DFT results

orthorhombic Pd-Cu-Ga compound PdCu₂Ga₃ (space group Pmc2₁) was studied in r2SCAN, where its absorption cross section per unit volume of a small sphere in water from 400 to 700 nm equals 13 μm²/μm³ and its absorption cross section per unit volume of a small sphere in water from 700 to 1350 nm equals 4.0 μm²/μm³.
Within r2SCAN+rVV10, K2Mo3As3 (space group P-6m2) is found to have an absorption cross section per unit volume of a small sphere in water from 400 to 700 nm of 9.8 μm²/μm³ and an absorption cross section per unit volume of a small sphere in water from 700 to 1350 nm of 2.8 μm²/μm³.
Within r2SCAN, CrCo2ZnC (space group P4/mmm) is found to have an absorption cross section per unit volume of a small sphere in water from 400 to 700 nm of 16 μm²/μm³ and an absorption cross section per unit volume of a small sphere in water from 700 to 1350 nm of 4.1 μm²/μm³.
rhombohedral calcium rhodium antimonide (CaRhSb₂) (space group R3m) was studied in r2SCAN+rVV10, where its absorption cross section per unit volume of a small sphere in water from 400 to 700 nm equals 18 μm²/μm³ and its absorption cross section per unit volume of a small sphere in water from 700 to 1350 nm equals 5.6 μm²/μm³.
orthorhombic Dy-Pt-Al compound DyPtAl (space group Pnma) was studied in r2SCAN, where its absorption cross section per unit volume of a small sphere in water from 400 to 700 nm equals 20 μm²/μm³ and its absorption cross section per unit volume of a small sphere in water from 700 to 1350 nm equals 5.0 μm²/μm³.
YAm2O6 (space group Immm) was studied in r2SCAN, where its absorption cross section per unit volume of a small sphere in water from 400 to 700 nm equals 11 μm²/μm³ and its absorption cross section per unit volume of a small sphere in water from 700 to 1350 nm equals 17 μm²/μm³.
Within r2SCAN, hexagonal titanium chromium phosphide (TiCrP) (space group P6̄2m) is found to have an absorption cross section per unit volume of a small sphere in water from 400 to 700 nm of 9.4 μm²/μm³ and an absorption cross section per unit volume of a small sphere in water from 700 to 1350 nm of 2.7 μm²/μm³.
monoclinic Ca₂Ge₂Si (space group C2/m) was studied in r2SCAN, where its absorption cross section per unit volume of a small sphere in water from 400 to 700 nm equals 12 μm²/μm³ and its absorption cross section per unit volume of a small sphere in water from 700 to 1350 nm equals 5.9 μm²/μm³.
Within r2SCAN, orthorhombic triiron aluminide (Fe₃Al) (space group Immm) is found to have an absorption cross section per unit volume of a small sphere in water from 400 to 700 nm of 18 μm²/μm³ and an absorption cross section per unit volume of a small sphere in water from 700 to 1350 nm of 6.0 μm²/μm³.
monoclinic Mg-Ga-Al compound MgGa₂Al₆ (space group C2/m) was studied in r2SCAN, where its absorption cross section per unit volume of a small sphere in water from 400 to 700 nm equals 2.8 μm²/μm³ and its absorption cross section per unit volume of a small sphere in water from 700 to 1350 nm equals 0.97 μm²/μm³.
Within r2SCAN, cubic calcium palladium germanide (Ca₅Pd₆Ge₆) (space group Im3̄m) is found to have an absorption cross section per unit volume of a small sphere in water from 400 to 700 nm of 18 μm²/μm³ and an absorption cross section per unit volume of a small sphere in water from 700 to 1350 nm of 10 μm²/μm³.
Within r2SCAN, monoclinic rhodium bismuth sulfide (Rh₃Bi₂S₂) (space group C2/m) is found to have an absorption cross section per unit volume of a small sphere in water from 400 to 700 nm of 13 μm²/μm³ and an absorption cross section per unit volume of a small sphere in water from 700 to 1350 nm of 4.6 μm²/μm³.